- Ir(100): cyclo[C(CH2)CHCHCHCH]* → cyclo[C(CH)CHCHCHCH]* + H*: rev-vdW-DF2 (remark: this method missed its lab check) activation barrier relative to the adsorbed reactant 0.78 eV, E_TS relative to the gas-phase reactant -3.57 eV
- decomposition of surface-bound N2O to surface-bound NO and N on Ru(0001) with 4.9 coadsorbed C2H5 per nm², 1.02 nm² cell: RPBE//rev-vdW-DF2 (remark: the layer has a lower arrangement that the search missed; the layer rearranges into a higher form than its reference, and a lower one may exist; the search may have missed a lower arrangement of the layer; the reactant is unbound in this method, so this means little) activation barrier relative to the adsorbed reactant 0.15 eV
- reaction Mo((CH3)3CN)2(N(CH3)2)2* → Mo((CH3)3CN)2(N(CH3)2)* + N(CH3)2* on Mo(321) precovered with 1.8 (CH3)3CN per nm², 1.67 nm² cell: optB88-vdW//rev-vdW-DF2 (remark: the same calculation in rev-vdW-DF2 missed its lab check on clean surfaces' barriers; it may split as it lands) activation barrier relative to the adsorbed reactant 0.54 eV
- the reaction POF3* → PF2O* + F* on Rh(100): RPBE//rev-vdW-DF2 (remark: the reactant is unbound in this method, so this means little) activation barrier relative to the adsorbed reactant 0.24 eV
- the reaction TiCl4* → TiCl3* + Cl* on Al-terminated γ-TiAl(110) precovered with 8.8 H per nm², 1.37 nm² cell: rev-vdW-DF2 (remark: this method missed its lab check on clean surfaces' barriers) activation barrier relative to the adsorbed reactant 0.48 eV, E_TS relative to the gas-phase reactant -1.93 eV, E_TS(covered) − E_TS(clean), both relative to the gas phase -0.07 eV
- decomposition of surface-bound CHCHNCH to surface-bound CHCHN and CH on aluminum-terminated NiAl(100): rev-vdW-DF2 (remark: this method missed its lab check) activation barrier relative to the adsorbed reactant 0.67 eV